Computed values

When monoclinic CrN2Sc in C2/m is calculated with r2SCAN+rVV10, the spin polarisation of a current along its best direction is 0.0 %, the largest altermagnetic splitting is 0.00 eV and the mean altermagnetic splitting is 0.000 eV.

When orthorhombic C2KPtRb in Pnma is calculated with r2SCAN+rVV10, the density is 4.65 g/cm³, the energy above competing phases is 37 meV/atom and the cohesive energy is 4.76 eV/atom.

We ran r2SCAN on monoclinic As2FeNi in P2_1/m and found that its magnetic moment is 0.0 μB per atom.

When scheelite-type CaF4Zn is calculated with r2SCAN, the density is 3.97 g/cm³, the energy above competing phases is 13 meV/atom and the cohesive energy is 4.58 eV/atom.

We ran PBE on tetragonal CrFe2O6 in I4_122 and found that its formation energy is -1.4 eV per atom.

When orthorhombic CuInLa2S2Se3 in Cmc2_1 is calculated with r2SCAN+rVV10, the formation energy is -1.6 eV per atom.

When NiFeO(PO4) in C2/c is calculated with HSE06, the calculated band gap is 3.2 eV.

We ran r2SCAN+rVV10 on tetragonal Bi2La2O12Th3 in I4/mmm and found that its calculated least direct gap is 0.47 eV.

When L21 MnRh2Ti is calculated with r2SCAN, the density is 8.94 g/cm³, the cohesive energy is 5.46 eV/atom and the states at Fermi level is 0.29 per eV per atom.

We ran r2SCAN on KBa2IO6 in P21/c and found that its energy to give off O2 is 2.47 eV per molecule and its mass that the first step gives off as O2 is 11.9 %.

When tetragonal BaCu3O4 in P4/mmm is calculated with r2SCAN (remark: the magnetic order is undecided), the largest atomic moment is 0.57 μB, the magnetisation is 0.00 T, the size of the spin polarisation at Fermi level is 0.0 % and the lead of parallel spins over the best other order is -32 meV per magnetic atom.

When SrSiOTeSe in P212121 is calculated with HSE06+D3, the formation energy is -1.9 eV per atom.

When BaSc2O4 in Cmcm is calculated with PBE, the density is 5.04 g/cm³, the energy above competing phases is 85 meV/atom and the cohesive energy is 6.45 eV/atom.

We ran r2SCAN on monoclinic Cu3S3Sc in C2/m and found that its formation energy is -0.9 eV per atom.

We ran r2SCAN on BiMnNbO6 in P312 and found that its largest atomic moment is 2.50 μB, its magnetisation is 0.00 T and its lead of parallel spins over the best other order is -3 meV per magnetic atom.

When Ba2PbTiO6 in P4mm is calculated with r2SCANh, the calculated band gap is 2.3 eV.

When Ag2BaSe2 in P-3m1 is calculated with PBE, the density is 6.26 g/cm³, the energy above competing phases is -5 meV/atom and the cohesive energy is 3.33 eV/atom.

When LiZnVO4 in Pc is calculated with r2SCAN, the formation energy is -2.3 eV per atom.

When Na2Hf(OH)6 in R-3 is calculated with r2SCAN+rVV10, the formation energy is -1.8 eV per atom.

We ran r2SCAN on tetragonal F4NiPd in P-42_1m and found that its largest altermagnetic splitting is 0.31 eV, its mean altermagnetic splitting is 0.044 eV and its lead of the best altermagnetic order over the best other is 1.7 meV per magnetic atom.

When tetragonal CsF4Ir in P4/mbm is calculated with r2SCAN+rVV10, the volume is 16 Å³ per atom.

When trigonal CClGd2I in P3m1 is calculated with r2SCAN+rVV10, the volume is 25 Å³ per atom.

When cubic Cs2F6KLa in Fm-3m is calculated with r2SCAN, the bulk modulus is 31 GPa.

We ran r2SCAN on orthorhombic Hf2Si5Zr3 in Cmcm and found that its magnetic moment is 0.0 μB per atom.

We ran r2SCAN on tetragonal AsPtSi2Sr in I4mm and found that its density is 7.04 g/cm³, its cohesive energy is 4.66 eV/atom and its states at Fermi level is 0.20 per eV per atom.

We ran r2SCAN+U on orthorhombic F7Fe2Tl in Ima2 and found that its formation energy is -2.5 eV per atom.

We ran r2SCAN+rVV10 on orthorhombic BiLi2Rb in Pmmn and found that its magnetic moment is 0.0 μB per atom.

We ran PBE on rhombohedral Cl6LuNaSr in R3 and found that its magnetic moment is 0.0 μB per atom.

We ran r2SCAN+rVV10 on tetragonal Au4BaO4Sr in I-4m2 and found that its density is 9.98 g/cm³, its energy above competing phases is 150 meV/atom and its cohesive energy is 4.34 eV/atom.

We ran DD-r2SCANH with spin-orbit coupling on SmSI-type hafnium nitride chloride and found that its excess of the least direct gap over the band gap by DD-r2SCANH is 0.46 eV.

When cubic Br6GeK2 in Fm-3m is calculated with r2SCAN+rVV10, the magnetic moment is 0.0 μB per atom.

We ran r2SCAN on triclinic lithium fluorosulfonate (LiSO3F) in P1 and found that its calculated band gap is 6.5 eV.